First-principles data

Formula; Space group; Case; Functional; Remark; Highest phonon wavenumber at q = 0 (without LO–TO splitting) [1/cm]
Cd1 Se4 Zn3; R3m; +2.4% (11-20) biaxial strain, out-of-plane dimension fixed; PBEsol; without LO-TO splitting; 219
In2Si; I4/mcm; on the lattice of In2Al; SevenNet-l3i5 (machine-learned potential); "doubtful: it relaxed to a cell whose proportions differ from the given one's by over 8%; without LO-TO splitting"; 128
Ta3 W1; Fm-3m; using the V3W cell parameters; HSE06; without LO-TO splitting; 265
NiPd; R-3m; on the lattice of NiCu; PBEsol; without LO-TO splitting; 382